DFT results

[r²SCAN] Sc3PdCu8 (P3m1, No. 156): ΔH_f = -0.30 eV per atom
[HSE] Mg6Se5S (C2/m, No. 12): ΔH_f = -1.43 eV per atom
[r²SCAN] Sc5Ni2Sb (I4/mcm): ΔH_f = -0.57 eV per atom
[HSE06+D3] Mg6GeO8 (Fm-3m, No. 225): ΔH_f = -2.74 eV per atom
[r²SCAN] Y3GePo2 (P-3m1): ΔH_f = -1.24 eV per atom
[PBE0] K2B4O7 (potassium tetraborate) (P-1, No. 2): ΔH_f = -2.49 eV per atom; vs measured: K2B4O7 (phase not stated): formation enthalpy = -796.9 kcal/mol (polycrystal, 298 K, solution calorimetry)
[HSE06+D3] Hg2CdTe3 (Cc, No. 9): ΔH_f = -0.28 eV per atom
[r²SCAN] Rh2ZrSi (Pnma, No. 62): ΔH_f = -1.04 eV per atom
[r2SCAN+U] Li3Mn3Ti2O10 (P-1, No. 2): ΔH_f = -2.50 eV per atom
[r2SCAN+U] Mg30CdCoO32 (P4/mmm, No. 123): ΔH_f = -2.92 eV per atom
[HSE] BaGa2Te2Se2 (Cccm): ΔH_f = -1.09 eV per atom
[r²SCAN] Sr2Pt2Cu (Immm, No. 71): ΔH_f = -0.72 eV per atom